DFT results

HSE06 gives palladium replacing silver in GaCu2AgSc4 (No. 166) (sublattice concentration 1/4) a mean density of states in a window of roughly ±0.4 eV centred on EF of 0.549 states/eV per atom. MACE-MPA-0+D3(BJ) (machine-learned potential) predicts that NiBe3Mg3O8 (No. 12) has a mean atomic volume of 8.4 Å³ per atom. PBEsol gives a two-dimensional structure of strontium hydride iodide (SrHI) an ionization potential of 6.37 eV. rev-vdW-DF2 gives gold replacing platinum (site 4 of 4) in Sn2CuPt9 (No. 123) (sublattice concentration 1/18) (remark: doubtful: it includes the strain energy of another functional's geometry) a substitution energy E_sub of 0.20 eV. EAM (force field) predicts that the (11-20) surface of CoCu2 (P-6m2) (7.4 Å film) has a surface formation energy of 1.88 J/m^2. r²SCAN+SOC gives ZnLaCa (No. 107) a computed band-gap energy of 0.00 eV. revTPSS predicts that PdTiGe (No. 187) has a mean density of states in a window of roughly ±0.4 eV centred on EF of 0.623 states/eV per atom. MACE-MPA-0 (machine-learned potential) predicts that PdRbCsH2 (No. 63) has a mean atomic volume of 25.9 Å³ per atom.